DFT results

Formula  Space group  Functional  Magnitude of d33 along [001] [pC/N]
CaGeN2  P41212  r2SCAN, for one domain at 0 K  0.0
AlCrO2(OH)2  Pm, no. 6  r2SCAN+U, for one domain at 0 K  2.1
wurtzite BeTe  P63mc  r2SCAN, for one domain at 0 K  3.0
LiZnAlS3  Cc, no. 9  r2SCAN, for one domain at 0 K  3.7
NaSnN  P6_3mc, no. 186  r2SCAN+rVV10, for one domain at 0 K  3.0
LaGaN2  Pna2_1, no. 33  r2SCAN, for one domain at 0 K  12.9
zinc-blende GaN  -  r2SCAN, for one domain at 0 K  0.0
NaBa4Y2B8O18IBr2  P42nm  r2SCAN, for one domain at 0 K  10.2
LaGaAs2  Cmc2_1, no. 36  r2SCAN, for one domain at 0 K  0.5
wurtzite MgO  P6_3mc, no. 186  r2SCAN, for one domain at 0 K  42.1
ScAl2N3  Pmn2_1, no. 31  r2SCAN, for one domain at 0 K  18.7
Zr3GeO8  I-42m, no. 121  r2SCAN, for one domain at 0 K  0.0
MgTiAs2O6  P3m1, no. 156  r2SCAN, for one domain at 0 K  4.0
Al2N3H3  Cmc2_1, no. 36  r2SCAN, for one domain at 0 K  1.2
SrMgZn2O4  Pmn21  r2SCAN, for one domain at 0 K  12.8
Na5LiAl2F12  R3, no. 146  r2SCAN, for one domain at 0 K  26.3
LiMgScWN4  Pc, no. 7  r2SCAN, for one domain at 0 K  29.8
NaMgPO4  P63  PBEsol, for one domain at 0 K  6.5
Si2C5  Pna21  r2SCAN, for one domain at 0 K  3.8
MgBe3GeN4  P3m1, no. 156  r2SCAN, for one domain at 0 K  3.0
NaIO3  R3c, no. 161  r2SCAN, for one domain at 0 K  24.3
KBa7Fe2Ti3Nb3O24  R3m, no. 160  PBEsol+U, for one domain at 0 K  15.6
LiBaMgGaS4  I-4  r2SCAN, for one domain at 0 K  0.0
BeGaHfN3  Cc, no. 9  r2SCAN, for one domain at 0 K  17.0
wurtzite SiC  -  r2SCAN, for one domain at 0 K  0.6
γ-AlO(OH)  Cmc2_1, no. 36  r2SCAN, for one domain at 0 K  0.2
SiO2  R32, no. 155  r2SCAN, for one domain at 0 K  0.0
Na6BeO4  P63mc  r2SCAN, for one domain at 0 K  5.0
ScGaO3  Pna2_1, no. 33  r2SCAN, for one domain at 0 K  1.2
BaMgO2  P3_121, no. 152  r2SCAN, for one domain at 0 K  0.0
MgBeGeSiN4  Pc  r2SCAN, for one domain at 0 K  3.3
LiVO3  Cc, no. 9  r2SCAN, for one domain at 0 K  1.0